{"compound": "CHCHCCHCHCC(ads) → CHCHCCHCH(ads) + C2(ads) on NiAl(100) with Al termination", "method": "rev-vdW-DF2", "transition-state C–C bond length for the bond being broken [Å]": 2.10, "rigid-slab imaginary frequency at the first-order saddle point, given as a positive number [1/cm]": 381, "Bader charge on the adsorbate in the transition state (net) [e]": -4.67, "ΔE_ZPE‡ for the forward reaction [eV]": -0.06}